DFT-r2SCAN run on cubic FeAl (iron monoaluminide) (space group Pm-3m, No. 221), in tension along [100], other stresses relaxed (remark: a lower, probably false magnetic state was set aside; run without spin, though a magnetic state lies lower at the highest stress; past the first instability in r2SCAN) finished: transverse strain (perpendicular to the load and to [010], at 7.5% tensile strain) = -2.3 %, transverse strain (perpendicular to the load and to [010], at 10% tensile strain) = -3.0 %, transverse strain (perpendicular to the load and to [010], at 12.5% tensile strain) = -3.6 %, transverse strain (perpendicular to the load and to [010], at 15% tensile strain) = -4.2 %, transverse strain (perpendicular to the load and to [010], at 17.5% tensile strain) = -4.8 %, transverse strain (perpendicular to the load and to [010], at 20% tensile strain) = -5.7 %
DFT-r2SCAN run on hexagonal CdSe (cadmium(II) selenide) (space group P63mc, No. 186), wurtzite structure, in tension along [0001], other stresses relaxed finished: transverse strain (along [2-1-10], at 15% tensile strain) = -3.4 %, transverse strain (along [2-1-10], at 16.5% tensile strain) = -3.3 %, transverse strain (along [2-1-10], at 17.5% tensile strain) = -3.3 %, transverse strain (along [2-1-10], at 18.1% tensile strain) = -3.1 %, transverse strain (along [2-1-10], at 18.8% tensile strain) = -3.0 %, transverse strain (along [2-1-10], at 20% tensile strain) = -2.6 %
DFT-r2SCAN run on cubic ZrN (zirconium(III) nitride) (space group Fm-3m, No. 225), under a constant hydrostatic pressure of 8 GPa, in tension along [111], other stresses relaxed, stress and strain counted from the hydrostatic state (remark: past the first instability in r2SCAN) finished: transverse strain (along [1-10], at 22.5% tensile strain) = -4.4 %, transverse strain (along [1-10], at 25% tensile strain) = -4.6 %, transverse strain (along [1-10], at 27.5% tensile strain) = -4.7 %, transverse strain (along [1-10], at 30% tensile strain) = -4.9 %, transverse strain (along [1-10], at 32.5% tensile strain) = -5.0 %, transverse strain (along [1-10], at 35% tensile strain) = -5.0 %
DFT-r2SCAN run on ZnO (space group P63mc), wurtzite structure, under a constant hydrostatic tension of 2 GPa, in tension along [2-1-10], other stresses relaxed, stress and strain counted from the hydrostatic state finished: transverse strain (along [0001], at 1% tensile strain) = -0.3 %, transverse strain (along [0001], at 2.5% tensile strain) = -0.7 %, transverse strain (along [0001], at 5% tensile strain) = -1.4 %, transverse strain (along [0001], at 7.5% tensile strain) = -2.3 %, transverse strain (along [0001], at 10% tensile strain) = -3.2 %, transverse strain (along [0001], at 12.5% tensile strain) = -4.0 %